{"compound": "PbCu2SiTe4", "space_group": "I222", "method": "B1WC", "remark": "doubtful", "energy at which optical absorption first reaches 10 per micrometre [eV]": 2.091, "R at 589 nm [%]": 39.48, "589 nm refractive index": 4.322, "imaginary part of the refractive index at 589 nm": 0.488, "193 nm refractive index": 1.427, "imaginary part of the refractive index at 193 nm": 2.231}
{"compound": "CsGaSe2", "space_group": "Immm", "system": "at p = 8 GPa", "method": "r²SCAN", "energy at which optical absorption first reaches 10 per micrometre [eV]": 3.441, "R at 589 nm [%]": 19.21, "589 nm refractive index": 2.561, "imaginary part of the refractive index at 589 nm": 0.000, "193 nm refractive index": 2.499, "imaginary part of the refractive index at 193 nm": 1.907}
{"compound": "cubic antiperovskite Ca3GeO", "space_group": "Pm-3m", "system": "at p = 1 GPa", "method": "B3LYP", "energy at which optical absorption first reaches 10 per micrometre [eV]": 1.432, "R at 589 nm [%]": 33.90, "589 nm refractive index": 3.393, "imaginary part of the refractive index at 589 nm": 1.110, "193 nm refractive index": 1.047, "imaginary part of the refractive index at 193 nm": 1.770}
{"compound": "InWN3", "space_group": "Pmc21", "method": "HSE", "energy at which optical absorption first reaches 10 per micrometre [eV]": 2.536, "R at 589 nm [%]": 35.14, "589 nm refractive index": 3.903, "imaginary part of the refractive index at 589 nm": 0.174, "193 nm refractive index": 2.166, "imaginary part of the refractive index at 193 nm": 1.716}
{"compound": "ordered Mg0.5Cd0.5Se", "space_group": "Amm2", "system": "biaxially strained by +0.5% in the (100) plane", "method": "DD-r2SCANH", "energy at which optical absorption first reaches 10 per micrometre [eV]": 3.995, "R at 589 nm [%]": 14.71, "589 nm refractive index": 2.244, "imaginary part of the refractive index at 589 nm": 0.000, "193 nm refractive index": 2.635, "imaginary part of the refractive index at 193 nm": 1.175}
{"compound": "Bi6O8Se", "space_group": "R-3", "method": "r²SCAN", "energy at which optical absorption first reaches 10 per micrometre [eV]": 2.832, "R at 589 nm [%]": 23.16, "589 nm refractive index": 2.856, "imaginary part of the refractive index at 589 nm": 0.000, "193 nm refractive index": 1.743, "imaginary part of the refractive index at 193 nm": 1.475}
{"compound": "FrLiHgTe2", "space_group": "I-4m2", "method": "r²SCAN", "energy at which optical absorption first reaches 10 per micrometre [eV]": 1.971, "R at 589 nm [%]": 29.05, "589 nm refractive index": 3.151, "imaginary part of the refractive index at 589 nm": 0.731, "193 nm refractive index": 1.413, "imaginary part of the refractive index at 193 nm": 1.847}
{"compound": "ordered Hf0.25Zr0.75O2", "space_group": "I-42m", "system": "ε_biax = +1.5% in the (100) plane, all other strains zero", "method": "DD-RSH-CAM", "energy at which optical absorption first reaches 10 per micrometre [eV]": 6.921, "R at 589 nm [%]": 12.24, "589 nm refractive index": 2.076, "imaginary part of the refractive index at 589 nm": 0.000, "193 nm refractive index": 2.551, "imaginary part of the refractive index at 193 nm": 0.000}
{"compound": "BaVSbO6", "space_group": "P312", "system": "at the lattice parameters of BaTaSbO6", "method": "GGA-PBEsol", "energy at which optical absorption first reaches 10 per micrometre [eV]": 2.415, "R at 589 nm [%]": 21.88, "589 nm refractive index": 2.739, "imaginary part of the refractive index at 589 nm": 0.208, "193 nm refractive index": 1.609, "imaginary part of the refractive index at 193 nm": 0.782}
{"compound": "gamma-tellurium(IV) oxide", "system": "+2% [001] uniaxial strain, lateral dimensions fixed", "method": "HSE", "remark": "doubtful: a control may not isolate what it is meant to, or may not be quite as described", "energy at which optical absorption first reaches 10 per micrometre [eV]": 4.710}
{"compound": "MgCd2Zn2O5", "space_group": "F222", "method": "SG4", "energy at which optical absorption first reaches 10 per micrometre [eV]": 2.107, "R at 589 nm [%]": 14.42, "589 nm refractive index": 2.091, "imaginary part of the refractive index at 589 nm": 0.468, "193 nm refractive index": 2.016, "imaginary part of the refractive index at 193 nm": 0.611}
{"compound": "Mg2HgZnS4", "space_group": "Cm", "method": "DD-RSH-CAM", "energy at which optical absorption first reaches 10 per micrometre [eV]": 3.683, "R at 589 nm [%]": 14.88, "589 nm refractive index": 2.256, "imaginary part of the refractive index at 589 nm": 0.000, "193 nm refractive index": 2.502, "imaginary part of the refractive index at 193 nm": 0.528}
{"compound": "W2MoS2Se2Te2", "space_group": "P3m1", "method": "DFT-LDA", "energy at which optical absorption first reaches 10 per micrometre [eV]": 1.648, "R at 589 nm [%]": 38.48, "589 nm refractive index": 4.084, "imaginary part of the refractive index at 589 nm": 0.841, "193 nm refractive index": 1.810, "imaginary part of the refractive index at 193 nm": 2.157}
{"compound": "CaGeS2", "space_group": "Fd-3m", "method": "r²SCAN", "energy at which optical absorption first reaches 10 per micrometre [eV]": 2.825, "R at 589 nm [%]": 29.34, "589 nm refractive index": 3.364, "imaginary part of the refractive index at 589 nm": 0.000, "193 nm refractive index": 1.103, "imaginary part of the refractive index at 193 nm": 3.011}
{"compound": "Kr (krypton)", "space_group": "Fm-3m", "method": "DD-r2SCANH", "energy at which optical absorption first reaches 10 per micrometre [eV]": 12.34, "R at 589 nm [%]": 2.327, "589 nm refractive index": 1.360, "imaginary part of the refractive index at 589 nm": 0.000, "193 nm refractive index": 1.403, "imaginary part of the refractive index at 193 nm": 0.000, "experiment": "Kr (solid, Fm-3m): refractive index = 1.367 (at 589 nm, 67 K)"}
{"compound": "CaBiO3", "space_group": "R-3", "method": "r²SCAN", "energy at which optical absorption first reaches 10 per micrometre [eV]": 1.573, "R at 589 nm [%]": 23.27, "589 nm refractive index": 1.879, "imaginary part of the refractive index at 589 nm": 1.228, "193 nm refractive index": 2.046, "imaginary part of the refractive index at 193 nm": 1.387}
{"compound": "Cd3HgSSe3", "space_group": "Pm", "method": "M06-HF", "energy at which optical absorption first reaches 10 per micrometre [eV]": 6.320, "R at 589 nm [%]": 10.84, "589 nm refractive index": 1.982, "imaginary part of the refractive index at 589 nm": 0.000, "193 nm refractive index": 2.621, "imaginary part of the refractive index at 193 nm": 0.242}
{"compound": "Sc2VAsO8", "space_group": "Amm2", "system": "biaxially strained by +2.25% in the (001) plane", "method": "evGW0@r2SCAN", "energy at which optical absorption first reaches 10 per micrometre [eV]": 6.707, "R at 589 nm [%]": 8.803, "589 nm refractive index": 1.844, "imaginary part of the refractive index at 589 nm": 0.000, "193 nm refractive index": 2.397, "imaginary part of the refractive index at 193 nm": 0.054}
{"compound": "Ni2In-type strontium difluoride", "space_group": "P63/mmc", "method": "mBJ", "energy at which optical absorption first reaches 10 per micrometre [eV]": 9.380, "R at 589 nm [%]": 3.485, "589 nm refractive index": 1.459, "imaginary part of the refractive index at 589 nm": 0.000, "193 nm refractive index": 1.541, "imaginary part of the refractive index at 193 nm": 0.000, "experiment": "SrF2 (Fm-3m): refractive index = 1.429 (at 2000 nm)"}
{"compound": "scheelite-type hafnium germanate", "system": "biaxially strained by -1.2% in the (110) plane", "method": "r²SCAN", "energy at which optical absorption first reaches 10 per micrometre [eV]": 5.409, "R at 589 nm [%]": 12.42, "589 nm refractive index": 2.089, "imaginary part of the refractive index at 589 nm": 0.000, "193 nm refractive index": 2.621, "imaginary part of the refractive index at 193 nm": 0.345}
{"compound": "β-gallium monoselenide", "space_group": "P63/mmc", "system": "uniaxially strained by -0.5% along [0001]", "method": "DFT-LDA", "energy at which optical absorption first reaches 10 per micrometre [eV]": 2.641, "R at 589 nm [%]": 29.28, "589 nm refractive index": 3.353, "imaginary part of the refractive index at 589 nm": 0.134, "193 nm refractive index": 2.163, "imaginary part of the refractive index at 193 nm": 2.294, "experiment": "unstrained GaSe (phase not stated): refractive index = 3 (at 514 nm, coarsely rounded value)"}
{"compound": "CsMg3ZnPAs2", "space_group": "Pmm2", "system": "biaxially strained by -1.5% in the (010) plane", "method": "GGA-PBEsol", "energy at which optical absorption first reaches 10 per micrometre [eV]": 2.305, "R at 589 nm [%]": 33.24, "589 nm refractive index": 3.688, "imaginary part of the refractive index at 589 nm": 0.344, "193 nm refractive index": 0.972, "imaginary part of the refractive index at 193 nm": 1.965}
{"compound": "SrPbZn2O2S2", "space_group": "P3m1", "method": "r2SCAN+rVV10", "energy at which optical absorption first reaches 10 per micrometre [eV]": 3.382, "R at 589 nm [%]": 19.40, "589 nm refractive index": 2.574, "imaginary part of the refractive index at 589 nm": 0.000, "193 nm refractive index": 2.279, "imaginary part of the refractive index at 193 nm": 1.361}
{"compound": "ordered Cd0.5Zn0.5S", "space_group": "Amm2", "method": "r²SCAN", "energy at which optical absorption first reaches 10 per micrometre [eV]": 2.897, "R at 589 nm [%]": 24.47, "589 nm refractive index": 2.957, "imaginary part of the refractive index at 589 nm": 0.047, "193 nm refractive index": 2.148}